DFT results

r2SCAN meta-GGA predicts that Cu₂Au₆Ge (space group C2/m) has a stiffness coefficient c44 of 28.5 GPa, a stiffness coefficient c55 of 13.6 GPa, a stiffness coefficient c66 of 37.8 GPa, a stiffness coefficient c15 of -7.1 GPa, a stiffness coefficient c25 of 2.4 GPa and a stiffness coefficient c35 of -9.9 GPa.
r2SCAN meta-GGA gives Ru₂SeS₃ (space group P2₁) a calculated min. direct gap of 1.05 eV.
r2SCAN+rVV10 gives CaSb2 (space group Cmcm) a minimum Sb–Sb interatomic distance of 2.94 angstrom and a closest Ca–Sb contact distance of 3.24 angstrom.
r2SCAN+U+rVV10 gives CsTlFe2I8 (space group P-3) a Vzz(Fe) of -0.107 ×10²¹ V/m² and an EFG asymmetry parameter η at the Fe site of 0.94.
r2SCAN meta-GGA gives CoNi₂ (space group C2/c) a stiffness coefficient c46 of -46.1 GPa.
r2SCAN meta-GGA predicts that Sc₃Mg₂In₃ (space group Immm) has a formation energy from the elements of -0.34 eV per atom.
r2SCAN meta-GGA gives Co2PdPt9 (space group P4/mmm) a mean atomic volume of 14.7 A^3/atom.
r2SCAN+rVV10 gives C₉H₁₁CdClN₆O (space group P1̄) a ⟨q_Bader⟩(Cd) of 1.31 e, a ⟨q_Bader⟩(C) of 0.47 e, a ⟨q_Bader⟩(O) of -1.25 e, a ⟨q_Bader⟩(N) of -0.74 e, a ⟨q_Bader⟩(H) of 0.08 e and a ⟨q_Bader⟩(Cl) of -0.71 e.
r2SCAN+rVV10 gives C₂₁H₁₅NS₂ (space group P1̄) a closest C–H contact distance of 1.08 angstrom, a closest C–N contact distance of 1.31 angstrom, a minimum C–C interatomic distance of 1.36 angstrom and a closest C–S contact distance of 1.73 angstrom.
r2SCAN meta-GGA gives Zr₃NiPtAuZn₃ (space group P6̄) a bare conduction-electron plasma energy Ep of 3.31 eV, a lowest principal unscreened plasma frequency of 2.26 eV, a lowest-energy plasmon of 13.69 eV, a total solar absorptance of an opaque surface of 42 %, a luminous transmittance T_lum for a 10 nm thin film of 17 % and a hyperbolic window width of 0.00 eV.
r2SCAN+rVV10 gives Sb₁₆S₃ (space group R3̄m) a stiffness coefficient c11 of 98.5 GPa, a stiffness coefficient c12 of 34.2 GPa, a stiffness coefficient c13 of 26.4 GPa, a stiffness coefficient c33 of 37.0 GPa, a stiffness coefficient c44 of 35.6 GPa and a stiffness coefficient c14 of 17.3 GPa.
r2SCAN meta-GGA gives La₂PdCu₃Sb₄ (space group P4̄m2) an absolute value of the nuclear quadrupole coupling constant of palladium of 24.8 MHz and a highest zero-field quadrupole resonance frequency of the Pd nuclei of 7.44 MHz.
r2SCAN meta-GGA predicts that CsCaZrF₇ (space group Cmcm) has a distance to the convex hull of 0.0 meV per atom, an E_coh per atom of 5.43 eV per atom and a density of 3.89 g/cm³.
r2SCAN meta-GGA gives LaTa₄Ge₂ (space group Cmmm) a shear modulus G of 66.8 GPa, a Young's modulus E of 173 GPa, a negative ratio of transverse to axial strain of 0.29, a density of 12 g/cm³, a K of 137 GPa and an A^U of 1.0.
r2SCAN meta-GGA gives KCoHfS₃ (space group P2₁/m) a b-axis hole effective mass of 1.7 m₀, a hole effective mass along a direction 6° from [101] of 11 m₀ and a hole effective mass along a direction 2° from [101̄] of 38 m₀.
r2SCAN meta-GGA predicts that Ti₃B₃N (space group Cmcm) has a mean atomic volume of 9.4 A^3/atom.
r2SCAN+rVV10 predicts that Mg₃Sb₂ (magnesium antimonide) (space group Ia3̄) has a mean Bader atomic volume of magnesium of 8.0 Å3 and a mean Bader atomic volume of antimony of 61.0 Å3.
r2SCAN meta-GGA predicts that LaNi₄P₁₂ (space group Im3̄) has an interband contribution to ε2 at 0.5 eV of 86, an interband contribution to ε2 at 0.75 eV of 54, an interband contribution to ε2 at 1 eV of 29, an interband contribution to ε2 at 1.25 eV of 26, an interband contribution to ε2 at 1.5 eV of 25 and an interband contribution to ε2 at 2 eV of 21.
Experiment gives LuB2 (P6/mmm) a density of 9.76 g/cm³ (hexagonal). r2SCAN meta-GGA predicts that AlB2-type lutetium diboride has a Young's modulus E of 415 GPa, a negative ratio of transverse to axial strain of 0.12, a density of 9.79 g/cm³, a K of 183 GPa, an A^U of 0.04 and a bulk-to-shear modulus ratio of 0.99.
r2SCAN meta-GGA predicts that AuIn (space group Pnma) has a mean atomic volume of 21.3 A^3/atom.
r2SCAN meta-GGA gives PbCeF₆ (space group P2/c) a spacing of the two lowest CBs of 0.00 eV, an effective mass of holes of 1.4 m₀, a mh* (DOS) of 1.6 m₀, an effective density of states at the valence band edge at room temperature of 4.9e+19 cm⁻³ and an E(VB) − E(VB−1) of 0.16 eV.
r2SCAN meta-GGA gives CaAg₄Ga (space group F4̄3m) a minimum Ag–Ag interatomic distance of 2.76 angstrom, a closest Ag–Ga contact distance of 3.24 angstrom and a closest Ca–Ag contact distance of 3.24 angstrom.
r2SCAN meta-GGA predicts that Ni₃Au₂Sn₂ (space group R3̄m) has a stiffness coefficient c11 of 214 GPa, a stiffness coefficient c12 of 145 GPa, a stiffness coefficient c13 of 93.5 GPa, a stiffness coefficient c33 of 203 GPa, a stiffness coefficient c44 of 28.2 GPa and a stiffness coefficient c14 of -2.4 GPa.
r2SCAN meta-GGA predicts that Sr3ZnAl3 (space group C2/m) has a closest Zn–Al contact distance of 2.59 angstrom, a minimum Al–Al interatomic distance of 2.78 angstrom, a closest Sr–Zn contact distance of 3.28 angstrom and a closest Sr–Al contact distance of 3.35 angstrom.